{"compound": "TiSiC2", "space_group": "P3m1", "system": "+0.75% uniaxial strain along [11-20]", "method": "GGA-PBEsol", "volume [Å³ per atom]": 11.5}
{"compound": "WGeC2", "space_group": "R3m", "method": "MACE-MPA-0 (machine-learned potential)", "elastic constant C44 [GPa]": 61.04, "Poisson's ratio (Hill average)": 0.336, "longitudinal speed of sound in a polycrystal [km/s]": 5.439, "transverse speed of sound in a polycrystal [km/s]": 2.702, "elastic Debye temperature [K]": 389.7}
{"compound": "YPdBi", "space_group": "F-43m", "system": "in the unit cell of YNiBi", "method": "GGA-PBEsol", "mean distance to the nearest neighbour [Å]": 2.767, "mean distance from the Pd site to its 8 nearest neighbours [Å]": 2.767}
{"compound": "half-Heusler TiNiSn", "space_group": "F-43m", "method": "GGA-PBEsol", "lattice constant a [Å]": 5.870, "density [g/cm³]": 7.399, "mean distance to the nearest neighbour [Å]": 2.542, "experiment": "a = 5.941 Å (AgAsMg type, powder), density = 7.14 g/cm³ (AgAsMg type, powder, X-ray density)"}